## LiTlBr$_{2}$ (space group Cmcm, #63)
SevenNet-l3i5 (machine-learned potential) results
lowest optical-branch frequency at the BZ center (negative for an imaginary mode): -25.22 1/cm

## AlBN$_{2}$ (space group Pmc2$_{1}$, #26), (001) in-plane biaxial strain of -1%
DFT-r2SCAN results
cell length a: 2.797 Å
b: 4.953 Å
unit-cell edge length c: 4.578 Å
theoretical density: 3.447 g cm⁻³
avg. NN distance r$_{NN}$: 1.651 Å
shortest B–neighbor distance in the first coordination shell: 1.554 Å